First-principles data

[r2SCAN+rVV10] tetragonal ordered Cs₀.₇₅K₀.₂₅Au in No. 123: B0 = 18 GPa
[r²SCAN] tetragonal ScTa₄Ge₃ in No. 140: ΔHf = -0.44 eV/atom
[r2SCAN+rVV10] monoclinic Mg₇Zn₈AlOF₃₁ in No. 8: self-trapped hole level depth = 2.76 eV, self-trapping energy of the hole polaron = 1.33 eV
[r²SCAN] trigonal LiCoNi in No. 164: computed bandgap energy = 0.00 eV